Crystal & Symmetry & Method & Remark & E$_{f}$ [eV per atom] \\
\hline
BaSrMgS$_{2}$I$_{2}$ & I4mm & DFT (r2SCAN) & - & -2.09 \\
LuCuAl & P-62m & BEEF-vdW & doubtful: it includes the strain energy of another functional's geometry & -0.43 \\